1. amorphous SiO2 with 4.1 OH per 100 Å² of surface, reaction O-[C3H9Si]* + Si2Cl6 → O-Si(SiCl3)Cl2* + [C3H9Si]Cl at a full inhibitor layer of (dimethylamino)trimethylsilane (bound by SiMe3(NMe2) + H* → SiC3H9* + C2H7N; 2.8 per nm²), less one molecule per cell,, 1.45 nm² surface unit cell, gas-phase pressure of 10 Pa: transition-state theory on r²SCAN+rVV10 (remark: not checked against measurements; a higher saddle may lie on the way; one patch of a glass that a learned potential made; the slab has a lower form; with estimated vibrations) lg(A/s⁻¹) for the forward reaction of the adsorbed reactant, T = 400 °C 11.7, log k (base 10, k in s⁻¹) for the surface reaction from the adsorbed state at 400 °C -6.7
2. zinc-blende SiGe [F-43m], Cr on Si's site, an ordered alloy, net spin 2 μB at charge 0 and 3 μB at charge -1: r2SCAN (remark: may be a broken-symmetry spin state; the carrier changes its orbital on the way; such barriers missed their lab check, and real ones can be far lower) Marcus barrier for electron capture in charge state 0 0.03 eV, Eb (Marcus), hole capture, q = -1 0.65 eV
3. the reaction CHCOH* → CCOH* + H* on Rh(211): rev-vdW-DF2 (remark: this method missed its lab check) activation energy (Ea) relative to the adsorbed reactant state 0.36 eV, energy of the activated complex relative to the reactant in the gas phase -3.45 eV
4. an isolated pair of neutral Cl and Pd atoms, lowest electronic state found, relative to the separate atoms: scalar-relativistic Hartree-Fock (remark: not checked against measurements) pair potential V(r) at r = 2 Å -1.506 eV
5. amorphous HfO2 with 6.7 OH per nm², surface Hf atom (bonded to 6 O, and to N of the adsorbate; 1.4 Å below the adsorbate-free surface's top heavy atom) beside intact adsorbed ZrCp(NMe2)3, coverage 0.84 per nm²: r²SCAN ΔSCF on r²SCAN+rVV10 geometries (remark: its lab check passed, but had no case like this; one small patch, and a learned potential made the glass; its calibration, in a metal, may not carry over; a bond of the surface opens; less sure for a transition metal in a compound) Hf 4f7/2 XPS peak position on a binding-energy scale zeroed at the adsorbate-free surface's vacuum level and calibrated with one measured line 21.09 eV
6. 4H-silicon carbide, point defect N(i), 4H polytype, charge 0, spin 1/2, about Cs symmetry, nucleus: Si with 4 C at 1.79 to 1.88 Å, 1.79 Å from the atom with the most spin, mean of 2 alike: HSE06 (remark: the isotropic part lacks core polarization) ²⁹Si A-tensor principal component of least magnitude 34.1 MHz, middle principal silicon-29 HFC value by magnitude 34.6 MHz, ²⁹Si principal hyperfine coupling constant of largest magnitude 37.2 MHz
7. H atom transfer from adsorbed N(CH3)2 to the Si-terminated C54-TiSi2(111) surface, leaving CH3NCH2*: rev-vdW-DF2 (remark: not checked against measurements) ΔrE for separately adsorbed species 0.12 eV
8. interstitial H near the interface of h-BN on monolayer MoS2, 0.5 Å into the h-BN from interface 1, bonded to 1 N at charge +1, bonded to 1 S at charge -1, Fermi level at the VBM of monolayer MoS2, against H2 molecules: r²SCAN+rVV10 (remark: one site in one model; includes a wider rearrangement of the stack; not converged with the cell's size; not checked against measurements) formation energy for a defect charge of -1 3.18 eV
9. the gas-phase dissociative ionization e⁻ + GeH2(NMe3) → GeH2⁺ (as loosely held pieces) + NMe3 + 2 e⁻: ωB97M-V//ωB97X-D3(BJ) (remark: not checked against measurements) thermochemical threshold Eth(0 K) 9.89 eV
10. fluorosilicate glass (SiOF) with 7% F (modelled as Si36F8O68), one H2 molecule, at one cell's bottleneck, in a ring of 8 Si and 8 O atoms, centred 1.83 Å from the nearest atom of the undisturbed glass, closest contact H to F 2.09 Å: transition-state theory on r²SCAN+rVV10 (remark: not checked against measurements; the glass is a bond-switching model; uncertain by an order of magnitude or more; a real film may be far more permeable) cell-specific log10 permeability (mol/(m s Pa), dilute gas, T = 25 °C) -20.8, cell-specific log10 permeability (mol/(m s Pa), dilute gas, T = 200 °C) -17.9, cell-specific log10 permeability (mol/(m s Pa), dilute gas, T = 400 °C) -16.3, cell-specific log10 permeability (mol/(m s Pa), dilute gas, T = 900 °C) -14.7
11. Bi adatom defect in free-standing monolayer MoS2 (2H phase): r²SCAN+rVV10 + SOC (remark: such values missed their lab check) (0/1-) CTL above the VBM 2.23 eV, (0/1-) CTL below the CBM -0.50 eV, position of the 0/-1 defect transition level relative to E_vac -3.90 eV
12. wurtzite Al0.75Sc0.25N with Be on 18.8% of the cation sites and compensating vacancies on 6.25% of the N sites, stress-free, one quasi-random Al27Sc12Be9N45 cell, uniform polarization reversal through the layered hexagonal structure: r²SCAN+rVV10 (remark: this method missed its lab check; real films switch at far lower fields) intrinsic coercive field from the maximum slope of the switching path, forward 13.4 MV/cm, homogeneous-switching coercive field from the path's steepest slope, backward 14.1 MV/cm
13. Cl-covered RuAl(110) at a coverage of 8.0 Cl atoms/nm², starting from the clean surface, reaction HCl(g) → Cl(surface) + 1/2 H2(g), 1.00 nm² surface cell: rev-vdW-DF2//r²SCAN+rVV10 (remark: r2SCAN+rVV10 missed its lab check; r2SCAN+rVV10's magnetism here may be an artefact) mean energy change of the reaction on going from zero to this coverage -1.33 eV
14. an As dangling bond (backed by one As, one Ga and one In) near the interface of Al2O3 on As-terminated In0.5Ga0.5As(001), 1.4 Å into the In0.5Ga0.5As from interface 2, the lower As-terminated (001) face of In0.5Ga0.5As against Al2O3, total charge 0, reaction: As-H → bare As + H in a nearby bond: RPBE + transition-state theory with a kT/h prefactor (remark: one path at one site in one model; the bonds that change differ from those named; not checked against measurements) log10(k_rev/s⁻¹) with zero-point energy correction at 125 °C -1.7, log10(k_rev/s⁻¹) with zero-point energy correction at 400 °C 4.5
15. a Si dangling bond (backed by three O) near the interface of SiO2 on Si0.75Ge0.25(001) strained to Si, 3.6 Å into the amorphous SiO2 from interface 2, total charge 0, reaction: Si-F + H2O → Si-OH + HF: r²SCAN+rVV10 (remark: one path at one site in one model; the products have a lower arrangement; not checked against measurements) reverse barrier 0.66 eV, energy of reaction (final minus initial state) 0.60 eV
16. monoclinic (P21/c) ZrO2 with Y on 3.12% of the cation sites and F on 1.56% of the anion sites, stress-free, one quasi-random Zr31YO63F cell: r²SCAN+rVV10 effective number of nearest neighbors of Y 6.9, average bond length of Y 2.244 Å, effective number of nearest neighbors of Zr 6.7, average bond length of Zr 2.143 Å, effective number of nearest neighbors of O 3.4, average bond length of O 2.145 Å
17. C [Fd-3m], Zr on C's site, neutral, 1e20 defects/cm³: PBEsol (partly with r²SCAN force constants) + T-matrix and Boltzmann transport (remark: the same calculation in r2SCAN missed its lab check; from a small supercell, whose images affect the defect strongly) decrease in the lattice contribution to the thermal conductivity at room temperature 82 %, extra thermal resistivity at room temperature 1.9 m K/kW
18. the aqueous conversion of [Ge(C3H4O3)(OH)2(H2O)] (trigonal bipyramidal, singlet, ligand bound by 1 alcohol O and 1 carboxyl O) to [Ge(C3H5O3)(OH)3] (tetrahedral, singlet, ligand bound by 1 alcohol O, protonated at carboxyl O), balanced by liquid water; ligand, in any protonation state: L-lactate: PBE0-D3(BJ)/SMD//B3LYP-D4 with no outer waters (remark: not checked against measurements) change in standard Gibbs free energy at 25 °C 7.0 kJ/mol
19. the gas-phase reaction Si(CH3)2(N(CH3)2)2 + Si(OH)(OSiH3)3 → Si(CH3)2(N(CH3)2)(OSi(OSiH3)3) + HN(CH3)2, second reactant: a molecular model of a lone silanol; surface modeled: silica: ωB97X-D3(BJ) Si-O distance (new bond, first product) 1.66 Å, MBO(Si–O) for the new bond in the first product 1.07, Hirshfeld partial charge on Si at the reaction center of the first product 0.47 e, r_H–N (new bond in product 2) 1.01 Å, Mayer bond order of the new H-N bond in the second product 0.98
20. alpha-alumina [R-3c, No. 167], Cl(O)–Ge(Al) complex, charge 0, atom: Ge with 5 O at 1.95 to 2.42 Å and 1 Cl at 2.46 Å, part of the defect: r2SCAN Ge Bader charge q (ground state) 1.36 e
21. a-In–Ga–Zn–O with cation ratio In:Ga:Zn = 1:1:4, Zn atom (bonded to 4 O; 2.50 Å from the defect) at interstitial H (charge +1; as a hydroxyl; nearest metals Zn at 2.5 Å, Zn at 2.5 Å, Zn at 2.6 Å, Zn at 2.7 Å and Ga at 3.2 Å): LAK on r²SCAN geometries (remark: such values missed their lab check; a learned potential made the glass) zinc-67 quadrupolar coupling C_Q -16.0 MHz
22. Ru(0001), with a quarter layer of O in hcp hollows (2×2), F atom (bonded to B; one of 2 alike) of intact adsorbed BF3, coverage 0.99 per nm²: r²SCAN on r²SCAN+rVV10 geometries ground-state QTAIM charge of F -0.84 e, Bader charge on core-ionised F, counting the hole's positive charge -0.01 e, number of electrons gained by the adsorbate on core-hole formation from Bader analysis, which overestimates the charge transfer 0.20
23. amorphous indium zinc oxide with an atomic In:Zn ratio of 1:1, O atom (bonded to 3 In and 1 Zn; 2.95 Å from the defect) at an O vacancy holding two H (charge +2; as one H on metal and a hydroxyl; the missing O was bonded to 4 In; nearest metals In at 2.0 Å, In at 2.1 Å, In at 2.4 Å, In at 2.6 Å and In at 3.5 Å): r2SCAN (remark: such values missed their lab check; a learned potential made the glass) C_Q(¹⁷O) 1.12 MHz, asymmetry ηQ of the quadrupole coupling tensor 0.77
24. nickel disilicide [Fm-3m, No. 225], random distribution of Ni on the Si sublattice, 4% of Si sites, equivalent to 2.9 per 100 total lattice sites: PBEsol atomic RMSD from ideal lattice sites 0.10 Å, largest principal strain against the perfect crystal at equal volume (in any cell, uncertain by up to 2 points) 0.5 %
25. zinc oxide, point defect Li(Zn), defect charge -1, concentration 1e20 cm⁻³, carrier-phonon scattering not included: PBEsol (partly with r²SCAN force constants) + T-matrix and Boltzmann transport (remark: the same calculation in r2SCAN missed its lab check on dopants that give free carriers; the defect's scattering is probably a little low) defect contribution to the mean phonon scattering rate at 1.5 THz 1.1 ns⁻¹, defect contribution to the mean phonon scattering rate at 2 THz 3.3 ns⁻¹, defect contribution to the mean phonon scattering rate at 3 THz 27 ns⁻¹, defect contribution to the mean phonon scattering rate at 4 THz 45 ns⁻¹
26. beta-silicon nitride, point defect Si(i), charge state +3, Cs symmetry: HSE06 at r²SCAN's lattice (remark: further local modes may be missing) length of the shortest Si–N bond at the defect center 1.742 Å
27. bare molybdenum(110), bis(acetylacetonato)dioxomolybdenum adsorbed on a full inhibitor layer of acetylacetone (enol) (bound by Hacac → C5H7O2* + ½ H2; 3.3 per nm²), 1.54 nm² surface unit cell, gas-phase pressure of 10 Pa: transition-state theory on optB88-vdW//r²SCAN+rVV10 (remark: not checked against measurements; with estimated vibrations) log10 θeq of the intact molecule at 250 °C, neglecting reactions -5.0
28. diamond-cubic Ge [Fd-3m], O on Ge's site, neutral, O relaxed off the site: HSE06 (remark: from a small supercell, whose images affect the defect strongly; rough, as an atom is too loosely held to be harmonic; rough, as it relaxed to another structure than r2SCAN's; that move may be an artifact of one k-point; rough, as its distortion may be an artifact of one k-point) stretching constant k(O–Ge) for the nearest Ge among atoms neighboring O or its starting site 3.7 eV/Å², longitudinal force constant between O and each of the 2nd to 3rd nearest Ge atoms neighboring it or its starting site 0.4 eV/Å², O–Ge stretching force constant for the 4th nearest Ge among the neighbors of O and of its initial site 0.6 eV/Å²
29. otherwise H-terminated Si(001)-2×1, band of the umbrella of CH3 bonded to Ge (one mode per cell) at the reacting site after the step SiH3CH3(g) → SiH3* + CH3* (at the two atoms of one dimer (bare Ge and bare Ge)), cell area 2.4 nm²: r²SCAN+rVV10 (remark: not checked against measurements; this method's intensities are noisy on Si and Ge, and weak ones by twofold or more; the product may have lower forms) IIR per cell (E ⊥ surface) 1.8 km/mol
30. gaseous SnH3Me⁻, doublet, anion of: trihydrido(methyl)tin: ωB97X-D3(BJ) (remark: the ion is at best metastable) ∠(H–Sn–H)_max 165 deg
31. clean a-InGaZnO4 slab, surface Ga atom (bonded to 4 O, and to C of the adsorbate; 0.9 Å below the adsorbate-free surface's top heavy atom) beside intact adsorbed MgCp2, coverage = 0.86/nm2: r²SCAN ΔSCF on r²SCAN+rVV10 geometries (remark: its lab check passed, but had no case like this; one small patch, and a learned potential made the glass; partly dissociated, with a bond stretched by over 18%; at best metastable, as a reacted form is lower) Ga 2p3/2 binding energy shift relative to the substrate peak -0.20 eV, initial-state part of BE(Ga 2p3/2) − BE(substrate Ga 2p3/2) -0.20 eV, Ga 2p3/2 core-level shift from the substrate line (final-state part only) 0.00 eV
32. amorphous gallium zinc oxide with an atomic Ga:Zn ratio of 1:2, O atom (neighbours Ga at 1.86 Å (which has 3 O), Zn at 2.01 Å (4 O), Zn at 2.02 Å (4 O), Zn at 2.05 Å (4 O); 3.18 Å from the defect) at an O vacancy (charge +1; the missing O was bonded to 3 Ga; nearest metals Ga at 1.6 Å, Ga at 1.9 Å, Ga at 2.4 Å, Zn at 3.5 Å and Zn at 3.7 Å): r2SCAN (remark: a learned potential made the glass; this form is never the stable one in HSE06) spin-up minus spin-down s-electron count in the atomic PAW sphere 0.005 electrons, α minus β p-electron population in the atom's PAW sphere 0.082 electrons